{"compound": "1T-manganese diselenide", "space_group": "No. 164", "method": "r²SCAN+rVV10", "electrons per atom (filled shells, Mn 3d)": 5.3, "band centre from the Fermi level (filled shells, Mn 3d) [eV]": -3.64, "electrons per atom (filled shells, Se 4p)": 4.5, "band centre from the Fermi level (filled shells, Se 4p) [eV]": -3.24}